r2SCAN gives IrRh6Ni5 (space group #65) a local magnetic moment on Ir of 0.36 μ_B.